Computed values

With r2SCAN, we obtain for TmMn2O6 [P-31m, trigonal] (remark: 4f levels left out) a computed energy gap of 0.00 eV.

Calculations on cubic CdO2 [Pa-3] with r²SCANh yield a computed energy gap of 2.84 eV.

Calculations on CaV2O6 [Pbcn] with derived from AMSET without the carriers' screening of phonons (r²SCAN's bands fitted to HSE06's, with spin-orbit coupling), and from the phonons' Boltzmann equation (r²SCAN) yield a figure of merit zT at 900 K and optimal electron doping, with κ_l scaled from its 300 K value of 0.0869.

Calculations on Ac2SnTe [I41/amd, tetragonal] with r²SCAN+rVV10 yield a formation energy per atom of -1.41 eV atom⁻¹.

With HSEsol, we obtain for Tl2SeBr4Cl2 [I4/mmm, tetragonal] a volume per atom of 28.8 A^3/atom.

Calculations on V3O6(AsO4) [P-1, triclinic] with r²SCAN+U yield a crystal density of 3.26 g/cm³ and an energy above the lowest-energy combination of other phases of 54 meV/atom.

With HSE06, we obtain for SrAg2GeSe4 [I222, orthorhombic] a computed energy gap of 0.73 eV.

With r2SCAN, we obtain for LaRhPdGe2 [P4/nmm] a Fermi-surface variation of the superconducting energy gap Δ calculated with r2SCAN of 28 %, a r2SCAN superconducting coherence length in the clean limit of 99 nm, a clean-limit London penetration depth (r2SCAN) of 59 nm, a twice the first moment of the Eliashberg function α²F(ω) in r2SCAN of 129 meV² and a logarithmic moment ω_log of the Eliashberg spectral function at the r2SCAN level of 9.5 meV.

Calculations on a (110)-oriented surface of Th2CN [P4/mmm, tetragonal] with r2SCAN yield a work function φ of 1.76 eV.

Calculations on ZnNiGeO4 [P4122, tetragonal] with r²SCAN+U with the gap of HSE06, with independent particles yield a k (film, λ = 193 nm) of 0.42 and a film RI at 193 nm of 2.23.

Calculations on Sb4S3 [R-3m, rhombohedral] with r²SCAN+D4 yield a formation energy per atom of -0.15 eV atom⁻¹.

With r2SCAN, we obtain for a (101)-oriented surface of Pd2CuBe [P4/mmm, tetragonal] a specific surface energy of 1.86 J m⁻².